{"compound": "AlB2P3 (11-20) surface", "space_group": "P3m1", "system": "3.4 Å thick film", "method": "HSEsol", "ionization potential [eV]": 6.17}
{"compound": "In2AlGa3Se4S2", "system": "sheet", "method": "r2SCAN meta-GGA", "remark": "doubtful", "ionization potential [eV]": 6.01}